Within transition-state theory on optB88-vdW//r2SCAN+rVV10, the reaction C6H15OSi* + H2O → C6H16OSi + OH* at a full inhibitor layer of butyl(dimethylamino)dimethylsilane (bound by SiMe2(nBu)(NMe2) + H* → SiC6H15* + C2H7N; 2.5 per nm²) on amorphous HfO2 with 6.7×10¹⁴ OH/cm² (1.19 nm² cell, gas at 10 Pa) (remark: r2SCAN+rVV10 missed its lab check on layers' densities and losses; one patch of a glass that a learned potential made; other bonds change too) is found to have an Arrhenius-form activation energy for release of the gaseous product from the surface at 250 °C of 1.27 eV and a log10 of the first-order rate constant for desorption of the gaseous product in s⁻¹ at 250 °C of 7.4.